Calculated properties

* amorphous indium gallium zinc oxide with an atomic ratio of In:Ga:Zn = 4:1:1, O atom (bonded to 4 In; 3.87 Å from the defect) at an O vacancy (charge 0; the missing O was bonded to 4 In; nearest metals In at 1.6 Å, In at 1.9 Å, In at 2.0 Å, In at 2.7 Å and In at 3.6 Å): r2SCAN (remark: not checked against measurements; a learned potential made the glass; with the core hole its sign may differ) O 1s binding energy shift in the initial-state approximation, relative to the O mean in the pristine film 0.10 eV, defect-induced initial-state shift in the O 1s binding energy of the same atom 0.00 eV
* WCl$_5$* → WCl$_4$* + Cl* on H-precovered, Si-terminated tetragonal WSi$_2$(112) (7.2 H/nm²), in-plane cell area 1.24 nm²: harmonic transition-state theory on optB88-vdW//rev-vdW-DF2 (remark: the same calculation in rev-vdW-DF2 missed its lab check on clean surfaces' barriers; the layer rearranges into a higher form than its reference, and a lower one may exist; the surface itself rearranges; may be too fast, as any rise to the separated fragments isn't counted) log10 of the rate constant of the forward reaction in s⁻¹ at 200 °C 7.5, log10 of the rate constant of the forward reaction in s⁻¹ at 300 °C 8.3, log10 of the rate constant of the forward reaction in s⁻¹ at 400 °C 8.9
* amorphous Ga-Zn oxide (Ga:Zn = 5:1), O atom (bonded to 2 Ga and 1 Zn; 3.91 Å from the defect) at an O vacancy holding two H (charge 0; as two H on metals; the missing O was bonded to 3 Ga; nearest metals Ga at 1.7 Å, Ga at 1.9 Å, Ga at 2.3 Å, Ga at 3.3 Å and Ga at 3.4 Å): HSE06 on r²SCAN geometries (remark: such values missed their lab check; a learned potential made the glass) NQCC C_Q for ¹⁷O 6.39 MHz
* hydroxylated monoclinic ZrO$_2$ ($\bar{1}$11) facet with 4.5 μ-OH groups per nm², F atom (bonded to Zr of the surface) of intact adsorbed ClF3, surface coverage 0.75 nm⁻²: r²SCAN ΔSCF on r²SCAN+rVV10 geometries (remark: not checked against measurements; at best metastable, as a reacted form is lower) E$_B$(F 1s) − E$_B$(F 1s of gaseous ClF$_3$, site bonded to Cl at 1.71 Å) -3.57 eV, initial-state part of the F 1s shift (relative to F bonded to Cl in gaseous ClF3, 1.71 Å from its heavy neighbour) -1.55 eV, final-state (screening) part of the F 1s shift (relative to F bonded to Cl in gaseous ClF3, 1.71 Å from its heavy neighbour) -2.02 eV
* TiAl (space group P4/mmm), free-standing 1.27 nm diameter [001] nanowire, indices of the four-atom cell, 32 atoms per repeat, as Al16Ti16, 300 K, current along the wire: r2SCAN (remark: not checked against measurements; magnetic here, unlike the bulk, perhaps spuriously) G$_{ball}$ 5.01 G₀, Sharvin conductance per unit area 0.307 ×10¹⁵ S/m², ballistic conductance per unit area relative to bulk 0.431, (σ/τ)/(σ/τ)_bulk at equal constant τ 0.321, majority-spin ballistic conductance fraction G$_{maj}$/(G$_{maj}$ + G$_{min}$) 53 %
* elementary step cyclo[C(O)CCHCHCHCH]* + O* -> cyclo[C(O)CCCHCHCH]* + OH* on the Ir(100) surface: RPBE//rev-vdW-DF2 (remark: the barrier may be too low, as DFT didn't follow the whole path) activation energy relative to the separately adsorbed reactants 1.05 eV
* Ni(tmeda)Cl2 adsorbed on Al/Ni-terminated NiAl(110) precovered with 21.9 Ni per nm², 1.64 nm² cell, tmeda: tetramethylethylenediamine: RPBE//rev-vdW-DF2 (remark: the same calculation in rev-vdW-DF2 missed its lab check on clean surfaces; may include the slab's own magnetism; the program warned about an electronic state; an adsorbed state may be short-lived; may be bound too weakly, as this method favours another spin) adsorption energy, with more negative values meaning stronger binding -0.80 eV, change in E$_{ads}$ with respect to the pristine surface (positive = less strongly bound) -0.72 eV
* N$_2$O on CH$_2$CHCH$_2$-precovered Ru(0001) (2.9 CH$_2$CHCH$_2$/nm²), in-plane cell area 1.02 nm²: RPBE//rev-vdW-DF2 (remark: the same calculation in rev-vdW-DF2 missed its lab check on clean surfaces) adsorption energy, with more negative values meaning stronger binding -0.26 eV
* Si substitution for Ta at the (10$\bar{1}$2) TB in WC-type TaN, solute concentration at the boundary of 1 atom/0.69 nm²: PBEsol (remark: not checked against measurements) solute binding energy at the most stable site relative to a substitutional site in bulk TaN, negative if bound -1.39 eV
* bare wurtzite ZnO(10$\bar{1}$0) surface, Cl atom (in Cl2Ti; bonded to Ti, and to 2 Zn of the surface) of the adsorbed product of the step TiCl3* → TiCl2* + Cl* (earlier: TiCl4 dissociates at its bond to Cl), surface coverage 0.75 nm⁻²: HSE06 ΔSCF on r²SCAN+rVV10 geometries (remark: not checked against measurements; the product may have lower forms) chemical shift ΔE$_b$ of the chlorine 2p3/2 binding energy relative to chlorine bonded to titanium in TiCl$_4$ vapour -1.40 eV
* Ge(111), with one H on each top Ge atom, etch step (*Ge)GeCl3 + HF(g) + H2O(g) → *GeH + GeCl3F(g) + H2O(g) (HF breaking the last Ge-Ge back bond, with H2O as the proton's relay), 1.25 nm² cell: r²SCAN+rVV10 (remark: not checked against measurements) combined adsorption energy E$_{ads}$ of both molecules in the pre-reaction complex (negative if favourable) -0.91 eV, reaction energy from separated reactants to separated products 0.48 eV, reaction energy from separated reactants to adsorbed products -0.02 eV, energy to remove the two co-adsorbed product molecules to the gas phase 0.50 eV
* 3R-MoS$_2$, Br substituting for S, substitutional site 3a, coordination number 3 with Mo ligands, mean bond length at the site 2.40 Å: DD-RSH-CAM (remark: this method missed its lab check on levels) no-phonon line energy for hole trapping by the defect in charge state 0 0.85 eV, relaxation energy E$_{rel}$ (hole capture, initial charge 0) 0.13 eV, average phonon energy for hole capture in charge state 0 29 meV, lower bound on the Huang–Rhys factor S for hole capture in charge state 0 4.5, classical barrier ΔE$_b$ for non-radiative hole capture in the 0 charge state 0.99 eV, vertical emission energy for radiative hole capture by the 0 state 0.72 eV
* β-Si3N4 (space group P63/m), Hf on Si's site next to a vacancy of N, on the N site with 3 Si neighbours at a mean 1.74 Å, net spin 1 μB at charge -2 and 0 μB at charge -3: DD-r²SCAN (remark: such values missed their lab check) FWHM at 0 K of the luminescence from hole capture by a centre of charge -3 0.64 eV
* bare Nb(110), ordered monolayer of the phosphonic acid C4H11O3P (R-PO(OH)2 → RPO3H* + ½ H2, R = butyl): rev-vdW-DF2 (remark: not checked against measurements; a small difference, which magnifies errors) ΔE$_{rxn}$ per additional molecule for a coverage change from 3.72 to 4.34 nm⁻² (exothermic if negative) -3.2 eV, ΔE$_{rxn}$ per additional molecule for a coverage change from 4.34 to 5.21 nm⁻² (exothermic if negative) -2.5 eV
* amorphous InGaZnO$_4$, O atom (bonded to 2 In, 1 Ga and 1 Zn; 2.91 Å from the defect) at an O vacancy holding one H (charge -1; as H on metal; the missing O was bonded to 1 In, 1 Ga and 1 Zn; nearest metals Zn at 1.7 Å, In at 1.9 Å, Ga at 2.3 Å, Ga at 2.6 Å and Ga at 3.1 Å): r2SCAN (remark: such values missed their lab check; a learned potential made the glass; it may ionize in a larger cell; metals trap two of the electrons, and in HSE06 such forms are almost never as stable as charge +1) NQCC C_Q for ¹⁷O -1.59 MHz, electric field gradient asymmetry parameter 0.77
* α-cristobalite SiO$_2$(101) surface with 4.9 single silanol groups per nm², C atom (in a molecule with no bond to the surface; bonded to 2 H and 2 C; one of 2 alike) of intact adsorbed (1,3-cyclohexadiene)(methylcyclopentadienyl)iridium, surface coverage 0.61 nm⁻²: r²SCAN ΔSCF on r²SCAN+rVV10 geometries (remark: not checked against measurements) core-level C 1s binding-energy shift (relative to C bonded to 2 H and 2 C in gaseous Ir(MeCp)(chd)) 0.14 eV, initial-state part of the C 1s shift (relative to C bonded to 2 H and 2 C in gaseous Ir(MeCp)(chd)) 0.62 eV, final-state (screening) part of the C 1s shift (relative to C bonded to 2 H and 2 C in gaseous Ir(MeCp)(chd)) -0.48 eV
* SiH$_2$(SiH$_3$)-SiH$_3$ + HO$_2$⁻ reaction in water (Si–Si bond oxidation, silicon cluster model), with 2 extra water molecules treated explicitly, 1 mol L⁻¹ etchant, oxidation via a multistep mechanism: DLPNO-CCSD(T)/CBS//B3LYP-D4 plus ωB97M-V/SMD solvation (remark: this method missed its lab check; the vibrations don't confirm a saddle) ΔG of TS1 for Si-O bond formation at 25 °C with respect to the separate reactants 36.6 kJ mol⁻¹
* aqueous reaction of HCl with HfF$_3$-NHHf(OH)$_3$ (a model cluster for the oxidised surface of hafnium nitride) that breaks the Hf–N bond, extra explicit H2O: 3, etchant: 1 mol/L, preassociated, pathway: metal binds incoming ligand first: LC-ωPBE-D3(BJ)/SMD//B3LYP-D4 (remark: this method missed its lab check; the metal has fewer neighbors than in many solids, so may react far more easily than its film; the metal may hold too few waters; ωB97M-V's barriers on metals are below measured ones; forms with a further bridge, which can be much lower, were left out) Δ‡G at 25 °C (greatest increase from the reactants or any preceding local minimum) 70.3 kJ mol⁻¹, log10 of the pseudo-first-order Eyring rate constant per bond in s⁻¹ at 25 °C and 1 mol/L preassociated etchant 0.5
* amorphous indium gallium zinc oxide with an atomic ratio of In:Ga:Zn = 5:1:3, mean spectrum of 8 random O atoms, no defects, quench #5, broadening = 1 eV, energy calibrated to expt. ZnO peak: LAK with a full core hole on r²SCAN geometries (remark: such values missed their lab check; a learned potential made the glass) X-ray absorption onset E$_{onset}$ at the O K edge (0.25 Mb criterion) 531.70 eV, normalized first moment of the O K-edge XAS spectrum over 528–548 eV 538.46 eV, O K-edge NEXAFS peak energy (sole peak) 534.6 eV
* A-La$_2$O$_3$, $\mathrm{Pt_{i}}$ diffusion, path: the lowest for long-range travel within one plane, charge +2: r2SCAN (remark: a rival form or path lies close; not checked against measurements) energy barrier to migration with the cell volume changed hydrostatically by -1.5% 1.928 eV, energy barrier to migration with the cell volume changed hydrostatically by +1.5% 1.863 eV, E$_m$ at -2% biaxial (001) in-plane strain 1.821 eV, E$_m$ at +2% biaxial (001) in-plane strain 1.873 eV, migration energy at -1% strain under uniaxial stress along [100], most favorable orientation 1.849 eV, migration energy at +1% strain under uniaxial stress along [100], most favorable orientation 1.858 eV
* an intermediate of the gas-phase ligand exchange RuF5 + Al(CH3)2Cl → RuClF4 + Al(CH3)2F, quartet, with both the old and the new bonds: ωB97M-V//ωB97X-D3(BJ) (remark: not checked against measurements) 298 K enthalpy referenced to the isolated reactants -248.0 kJ mol⁻¹
* substitutional Cu at a top-layer Si site of the Si/Ti-terminated TiSi(210) surface, b shortest, a longest axis (b < c < a): BEEF-vdW on rescaled rev-vdW-DF2 geometries (remark: the same calculation in rev-vdW-DF2 missed its lab check on pure metals) E$_{sub}$ (Cu replacing Si, solid Cu and Si as references) 1.94 eV, energy change on moving the impurity to this site from an equivalent site 5.0 Å below the surface 0.54 eV
* Ta$_2$C (space group P$\bar{3}$m1, #164), Na substituting for Ta, chemical potentials bounded by the elemental phases or spontaneous vacancy formation, competing compounds not considered: PBEsol on r²SCAN geometries (remark: not checked against measurements) Na impurity formation energy in the Ta-rich limit, referenced to bulk Na 4.84 eV, Na impurity formation energy in the C-rich limit, referenced to bulk Na 3.84 eV
* Si$_2$N$_2$O, knocked-on oxygen atom, sinoite, lattice axes ordered c < b < a, site with 2 bonds to Si, 200-atom cell, 0 K, primary knock-on directed roughly 3° off [100], 18° from the nearest bond direction, line passing 0.5 Å from the Si atom 1.6 Å ahead: r²SCAN molecular dynamics max. KE of any other atom (E$_{PKA}$ = 32.6 eV) 17.2 eV, max. KE of any other atom (E$_{PKA}$ = 35.7 eV) 18.9 eV